At the DD-PBE0 on HSE06 geometries level, N on O's site in monoclinic ZrO2 in P21/c (charge +2, spin 1/2, on the O site with 3 Zr at a mean 2.09 Å, about C1 symmetry, nucleus: Zr with 6 O at 2.06 to 2.27 Å and 1 N at 2.26 Å, 2.26 Å from the atom with the most spin) (remark: the isotropic part lacks core polarization) shows an axial hyperfine parameter b of ⁹¹Zr (defined by A∥ = a + 2b) of 0.66 MHz.